Q: What does RPBE give for an N(Si)2 dangling-bond defect near the Si(001)/Si4O5N2 interface (3.7 Å into the amorphous Si4O5N2 from interface 2, total charge 0, reaction: N• + H2 → N-H + H) (remark: one path at one site in one model; not checked against measurements)?
A: The activation energy of the reverse reaction is 0.54 eV.

Task: estimate the rev-vdW-DF2//r2SCAN+rVV10 result for RuO4 adsorbed on a full inhibitor layer of pivalic acid (bound by tBuCOOH → C5H9O2* + ½ H2; 3.8 per nm²) on clean Ru(0001) (slab cell with a surface area of 1.57 nm²) (remark: not checked against measurements; its electronic state is in doubt; the inhibitors move aside, over an unknown barrier).
Answer: molecular ΔE_ads (negative for binding) -4.02 eV

Q: What does r2SCAN ΔSCF on r2SCAN+rVV10 geometries give for a Cl atom (in Cl2Si; bonded to Si) of reacted SiH2Cl2 (split into Cl2Si (on Rh) and 2 × H (on Rh)) on clean Rh(111) (adsorbate coverage of 1.01 per nm²) (remark: its lab check passed, but had no case like this; other products may be lower)?
A: The BE(Cl 2p3/2) relative to the Fermi edge with single-line experimental calibration is 198.97 eV.

Task: estimate the DFT (PBEsol) result for the Si adatom on the Zr-terminated (110) surface of CuAl2-type Zr2Si (most stable termination, unreconstructed) (remark: not checked against measurements; this ideal face wouldn't be stable in equilibrium).
Answer: effective energy of formation at 300 °C with respect to the bulk stoichiometric crystal 0.27 eV